formula; symmetry; system; experiment; method; remark; surface energy [J/m²]
C54 TiSi2(001) surface; Fddd; 10.6 Å film; -; PW91; doubtful: it includes the strain energy of another functional's geometry; 1.8
ferroelectric LiTaO3(11-20) surface; -; 10.2 Å film; -; revPBE; doubtful: it includes the strain energy of another functional's geometry; 1.0
Fe5Co(010) surface; Cmmm; 4.0 Å film; -; DFT-PBE; -; 2.4
CdIn2Se4(101) surface; I-42m; 10.4 Å film; -; DFT-PBEsol; -; 0.5
NiSi(001) surface; Pmmn; 18.7 Å film; -; DFT (LDA); doubtful: it includes the strain energy of another functional's geometry; 2.2
Li2Sn5(100) surface; P4/mbm; 15.2 Å film; -; WC; doubtful: it includes the strain energy of another functional's geometry; 0.5
zinc-blende GaN(110) surface; -; 9.6 Å film; -; DFT-PBEsol; -; 1.9
ordered Sn0.5Si0.5O2(100) surface; C2; 9.9 Å film; -; PBE+D3; doubtful: it includes the strain energy of another functional's geometry; 1.4
merenskyite (PdTe2); -; (10-10) surface, 17.7 Å film; -; rev-vdW-DF2; doubtful: it includes the strain energy of another functional's geometry; 0.7
ordered PbS0.5Se0.5(100) surface; P4/nmm; 4.2 Å film; -; DFT-r2SCAN; -; 0.2
InGaAl2Sb4; Cm; (010) surface, 4.4 Å film; -; DFT-PBEsol; -; 0.5
HgLi3(110) surface; Fm-3m; 4.6 Å film; -; PET-OMAD-S (machine-learned potential); -; 0.6
insoluble anhydrite (CaSO4); -; (001) surface, 7.0 Å film; -; DFT-r2SCAN; -; 0.4
ZnSnO3(001) surface; C2/m; 7.7 Å film; -; DFT-PBE; -; 0.8
CdZnSSe; P3m1; (11-20) surface, 4.1 Å film; -; revPBE; doubtful: it includes the strain energy of another functional's geometry; 0.2
InGaAsP; P3m1; (11-20) surface, 4.1 Å film; -; DFT-PBEsol; doubtful: it includes the strain energy of another functional's geometry; 0.5
TiTaRu2(110) surface; Fm-3m; 6.6 Å film; -; PET-OMat-S (machine-learned potential); -; 2.2
stishovite (SiO2); P42/mnm; (100) surface, 4.2 Å film; SiO2 (phase not stated): mean surface energy = 0.287 J/m²; DFT-PBE; -; 0.9
C16 Zr2Rh(101) surface; -; 8.4 Å film; -; WC; doubtful: it includes the strain energy of another functional's geometry; 2.1
PbI2(001) surface; P42/mnm; 9.5 Å film; -; DFT (LDA); doubtful: it includes the strain energy of another functional's geometry; 0.2
Zr2IrAuSn2(11-20) surface; R3m; 6.8 Å film; -; DFT-PBEsol; -; 1.8
NbAs(110) surface; I41md; 6.1 Å film; -; DFT (LDA); -; 2.3
Al3P2As; Imm2; (100) surface, 11.8 Å film; -; DFT-PBE; -; 0.8
Pt4InSb(010) surface; C2/m; 5.9 Å film; -; DFT-PBEsol; -; 1.5
CoNiSi4(100) surface; Pmmn; 3.8 Å film; -; DFT-r2SCAN; doubtful: it includes the strain energy of another functional's geometry; 1.7
rutile VO2(100) surface; -; 6.8 Å film; -; DFT-PBEsol; -; 0.8
IrCo3Ru2(10-10) surface; P-3m1; 9.1 Å film; -; DFT-PBEsol; -; 2.9
RuAl2(110) surface; I4/mmm; 13.3 Å film; -; DFT-PBEsol; -; 2.0
Hf2Pd(110) surface; I4/mmm; 6.9 Å film; -; MACE-MPA-0 (machine-learned potential); -; 1.7
Ge2Sb2Te5(010) surface; Cm; 6.0 Å film; -; MACE-MPA-0 (machine-learned potential); -; 0.1
PdNi2; P-3m1; (11-20) surface, 5.3 Å film; -; DFT-PBE; -; 1.8
Ba2Ag2PBi(11-20) surface; P-6m2; 7.1 Å film; -; DFT-PBEsol; -; 0.7